Calculated properties

[r2SCAN with a full core hole] amorphous In-Ga-Zn oxide (In:Ga:Zn = 2:1:3), O atom (neighbours Ga at 1.82 Å (which has 4 O), Zn at 1.96 Å (4 O), In at 2.12 Å (6 O)), defect-free, quenched sample 7, 1 eV broadening, energy scale calibrated to ZnO's measured peak (remark: not checked against measurements; a learned potential made the glass): O K-edge XAS peak cross-section (1st of 3 peaks) = 0.95 Mb, absolute height of the 2nd of 3 peaks in the oxygen K-edge absorption spectrum = 0.97 Mb, maximum cross-section of the 3rd of 3 peaks in the O K-edge absorption spectrum = 0.54 Mb
[DFT-HSE06] InGaZnO4 (IGZO) (P2/m), defect pair of Mg at the Zn position and an In vacancy, with its cations ordered, on the In site with 6 O neighbours at a mean 2.19 Å, net spin 1 μB at charge 0 and 2 μB at charge -1, in a metastable form at charge 0 (remark: the same atoms are lower as another defect; may be a broken-symmetry spin state; the pair isn't bound at some charges; depends on the cell's size): (-/0) defect level above the top of the valence band = 0.26 eV, (-/0) defect level below the bottom of the conduction band = 2.76 eV
[r2SCAN molecular dynamics] surface of amorphous HfO2, initially bare, where 2.5 O per nm² are each replaced by 2 Br, recoil ejection of HfBr from the surface, kick along the outward normal to the group HfBr as a whole with ligands that it shared with its neighbours, which has 3 Hf-O, 3 Hf-Br and 1 Br-Hf bonds to the surface and whose Hf lies 1.62 Å below the highest atom, 1.19 nm² cell at 0 K, one trajectory after a recoil of 20.29 eV, the departing fragment being the kicked atoms with any ligands that hung on them, less any that have broken away (remark: a learned potential made the glass): total on-site magnetic moment of the departing fragment's atoms at 132.77 fs = 0.00 μ_B, total on-site magnetic moment of the departing fragment's atoms at 168.73 fs = 0.00 μ_B, total on-site magnetic moment of the departing fragment's atoms at 207.73 fs = 0.00 μ_B, total on-site magnetic moment of the departing fragment's atoms at 249.72 fs = 0.00 μ_B
[r2SCAN+rVV10] Mn adatom on Pt(100): adatom–Pt bond length (shortest) at the most stable site = 2.55 Å, height h at the preferred adsorption site, above the top atom of the clean surface = 1.62 Å, Bader charge at the most stable site = 0.95 e, size of the adatom's Hirshfeld spin moment at its lowest-energy binding site = 4.44 μ_B
[DFT-PBEsol] Ta3B4 (Immm) (remark: not checked against measurements): total Fermi surface area, summed over both spins = 29.5 Å⁻², vF (Fermi-surface average) = 7.84 ×10⁵ m/s, DOS at EF = 0.254 states/(eV atom)
[RPBE//r2SCAN+rVV10] c(4×4)β reconstruction of clean AlAs(001), reaction HCl(g) → Cl* + H* (dissociative adsorption) at the two atoms of one dimer (bare As and bare As), the dimer is the middle one of its block, 1.28 nm² cell (remark: not checked against measurements): adsorption energy E_ads of the reactant (negative = exothermic) = 0.07 eV, relative energy of the product (non-interacting reactants taken as zero) = 0.91 eV
[DFT-PBEsol] single palladium atom supported on bare α-Al2O3(0001) (remark: the same calculation in r2SCAN+rVV10 missed its lab check on metal adatoms): adatom binding energy relative to the free atom (negative = bound) = -1.703 eV
[HSE06 on r2SCAN geometries] amorphous ternary oxide containing gallium and zinc in a mole ratio of 1 to 1, O atom (bonded to 1 Ga and 3 Zn; to 1 Ga and 2 Zn without the defect; 3.06 Å from the defect) at an O vacancy holding two H (charge 0; as two H on metals; the missing O was bonded to 2 Ga and 1 Zn; nearest metals Ga at 1.7 Å, Ga at 2.9 Å, Ga at 3.1 Å, Zn at 3.6 Å and Ga at 3.7 Å) (remark: such values missed their lab check; a learned potential made the glass; includes a lasting rearrangement of the glass; the sign means little, as η is near 1): electric quadrupole coupling constant C_Q of the O-17 nucleus = 2.37 MHz